Computed values

## CaZn₅ (No. 191)
vdW-DF-cx results
E_f: -0.26 eV per atom
experiment: formation enthalpy = -0.2386 eV/atom (ξ)

## CsBaI₃ (No. 62)
r2SCAN meta-GGA results
E_f: -2.12 eV per atom

## SnPtTe₄ (No. 12)
DFT (PBE) results
remark: doubtful: it includes the strain energy of another functional's geometry
E_f: -0.19 eV per atom

## TiNbN2 (P-6m2)
DFT (PBE) results
remark: doubtful: it includes the strain energy of another functional's geometry
E_f: -1.22 eV per atom

## Ru₂IrCo (No. 139)
SevenNet-l3i5 (machine-learned potential) results
E_f: 0.06 eV per atom

## zincite (ZnO)
DFT-LDA results
remark: doubtful: it includes the strain energy of another functional's geometry
E_f: -1.69 eV per atom
experiment: formation enthalpy = -348.28 kJ/mol (zincite, 298 K)

## ScInSe₃ (No. 156)
PET-OMat-S+D3(BJ) (machine-learned potential) results
E_f: -1.08 eV per atom

## Na4BaS2I2 (P4/mmm)
PBE+D3 results
remark: doubtful: it includes the strain energy of another functional's geometry
E_f: -1.43 eV per atom

## GeSSe (No. 156), ultrathin sheet, 1 layer
r2SCAN meta-GGA results
remark: doubtful: it includes the strain energy of another functional's geometry
E_f: -0.17 eV per atom

## NbP (No. 109)
r2SCAN meta-GGA results
remark: doubtful: it includes the strain energy of another functional's geometry
E_f: -1.06 eV per atom

## bulk Janus 3R-MoSSe
PET-OMAD-S+D3(BJ) (machine-learned potential) results
E_f: -0.90 eV per atom

## Hf2Zr2C3 (R3m)
DFT (PBEsol) results
E_f: -0.85 eV per atom

## CdZnO₂ (No. 47)
MACE-MPA-0 (machine-learned potential) results
E_f: -1.25 eV per atom

## Al₅P₄As (No. 82)
PET-OMAD-S+D3(BJ) (machine-learned potential) results
E_f: -0.48 eV per atom

## TiIrSi₂ (No. 31)
DFT (PBEsol) results
E_f: -0.66 eV per atom

## InGaS2 (R3m), sheet, 1 layer
DFT (PBEsol) results
remark: doubtful: it includes the strain energy of another functional's geometry
E_f: -0.55 eV per atom